Crystal	Symmetry	Theory	Result
Ti₂AlGe₃	Amm2	r2SCAN	stiffness coefficient c11 252 GPa; stiffness coefficient c12 105 GPa; stiffness coefficient c13 52.0 GPa; stiffness coefficient c22 234 GPa; stiffness coefficient c23 54.5 GPa; stiffness coefficient c33 191 GPa
Sc2NiSi2	C2/m	r2SCAN	shear elastic modulus 76.7 GPa; Young's modulus 191 GPa; Poisson ratio (ν) 0.24; mass per unit volume 4.22 g/cc; incompressibility K 125 GPa; universal elastic anisotropy index 0.07